According to a collision-limit estimate on CCSD(T)//PBE0-D3(BJ) with Lindemann falloff, the gas-phase reaction Ir(cod)Cp → IrCp + cod (cod: 1,5-cyclooctadiene) (remark: not checked against measurements; the products need a change of spin) has a log k upper limit (base 10, k in s⁻¹) at 300 °C and 100 Pa N2 of -25.4.

According to a collision-limit estimate on ωB97M-V//PBE0-D3(BJ) with Lindemann falloff, the gas-phase reaction Mo((CH3)3CN)2Cl2 → Mo((CH3)3CN)2Cl + Cl (remark: not checked against measurements) has a log k upper limit (base 10, k in s⁻¹) at 300 °C and 100 Pa N2 of -18.8.

According to a collision-limit estimate on PBE0-D3(BJ) with Lindemann falloff, the gas-phase reaction SiH2Cl2 → SiH2Cl + Cl (remark: not checked against measurements) has a log k upper limit (base 10, k in s⁻¹) at 300 °C and 100 Pa N2 of -25.8.

At the transition-state theory on ωB97M-V//PBE0-D3(BJ) with Lindemann falloff level, the gas-phase reaction Rh(acac)3 → Rh(acac)2(CH3) + CH3C(O)CHCO (acac: acetylacetonate) (remark: this method missed its lab check on main-group rates; a bond opens before this saddle, over an unknown barrier) shows a log k upper limit (base 10, k in s⁻¹) at 300 °C and 100 Pa N2 of -8.2.

According to a collision-limit estimate on r²SCAN-D4//PBE0-D3(BJ) with Lindemann falloff, the gas-phase reaction cyclo[C(CCH2)CHCHCHCH] → cyclo[C(CCH)CHCHCHCH] + H (remark: not checked against measurements) has a log k upper limit (base 10, k in s⁻¹) at 300 °C and 100 Pa N2 of -13.6.

According to a collision-limit estimate on r²SCAN-D4//PBE0-D3(BJ) with Lindemann falloff, the gas-phase reaction CH3CH(CH3)NH2 → CH3CHNH2 + CH3 (remark: not checked against measurements) has a log k upper limit (base 10, k in s⁻¹) at 300 °C and 100 Pa N2 of -8.6.

According to a collision-limit estimate on ωB97M-V//PBE0-D3(BJ) with Lindemann falloff, the gas-phase reaction W(CH3)6 → W(CH3)5 + CH3 (remark: not checked against measurements) has a log k upper limit (base 10, k in s⁻¹) at 300 °C and 100 Pa N2 of 5.5.

According to a collision-limit estimate on ωB97M-V//PBE0-D3(BJ) with Lindemann falloff, the gas-phase reaction Al(CH3CH(CH3)O)(N(CH3)2)2 → Al(N(CH3)2)2(CH3CHO) + CH3 (remark: not checked against measurements) has a log k upper limit (base 10, k in s⁻¹) at 300 °C and 100 Pa N2 of -13.0.

At the transition-state theory on CCSD(T)//PBE0-D3(BJ) with Lindemann falloff level, the gas-phase reaction AlH2(MeCp) → AlH + cyclo[C(CH3)CHCH2CHCH] (remark: the same calculation in ωB97M-V missed its lab check on main-group rates; a bond opens before this saddle, over an unknown barrier) shows a log k upper limit (base 10, k in s⁻¹) at 300 °C and 100 Pa N2 of -6.4.

According to a collision-limit estimate on ωB97M(2)//PBE0-D3(BJ) with Lindemann falloff, the gas-phase reaction WOCl3 → WOCl2 + Cl (remark: not checked against measurements; a ground state's spin is unsure) has a log k upper limit (base 10, k in s⁻¹) at 300 °C and 100 Pa N2 of -17.2.

At the a collision-limit estimate on ωB97M-V//PBE0-D3(BJ) with Lindemann falloff level, the gas-phase reaction TaH3Cp2 → TaH3Cp + Cp (remark: not checked against measurements) shows a log k upper limit (base 10, k in s⁻¹) at 300 °C and 100 Pa N2 of -19.5.

According to a collision-limit estimate on ωB97M-V//PBE0-D3(BJ) with Lindemann falloff, the gas-phase reaction AlCl2F → AlCl2 + F (remark: not checked against measurements) has a log k upper limit (base 10, k in s⁻¹) at 300 °C and 100 Pa N2 of -43.9.